Computed values

| Crystal | Symmetry | System | experimental value | Theory | Result |
|---|---|---|---|---|---|
| Ag3Sb | No. 194 | - | Ag3Sb (dyscrasite): density 9.74 g/cm³ (natural mineral) | r²SCAN | D_calc 9.526 g cm⁻³; mean Sb–neighbor distance (12 nearest neighbors) 3.034 angstrom |
| SrAs | No. 187 | Pb substitutional on As (Pb_As), 6.25% Pb substitution | - | r2SCAN+SOC | calculated E_gap (HOMO-LUMO) 0.000 eV |
| Ag3Cl4F2 | No. 44 | - | - | r2SCAN+D3(BJ) | D_calc 4.439 g cm⁻³; average nearest-neighbor distance ⟨dNN⟩ 2.264 angstrom; lattice parameter along the a axis 5.837 angstrom; unit-cell parameter b 10.54 angstrom; lattice parameter c 6.125 angstrom; mean F–neighbor distance (2 nearest neighbors) 2.133 angstrom |
| PtI2Br | No. 15 | - | - | r²SCAN | atomic volume 33 Å³ per atom |